Computed values

Compound & Symmetry & Case & Functional & Result \\
\hline
AuCl3 & P21/c & +3% biaxial strain in the (001) plane, other dimensions held & r²SCAN+D3(BJ) & mean distance to the nearest neighbour 2.284 Å; shortest distance from Au to its first shell of neighbours 2.258 Å; longest distance from Au to its first shell of neighbours 2.359 Å \\
ordered HgS$_{0.4}$Te$_{0.6}$ & I-4m2 & under +2.25% shear between [001] and [110] & DFT (PBEsol) & energy relative to the unstrained cell 0.770 meV/atom; shear stress 0.362 GPa \\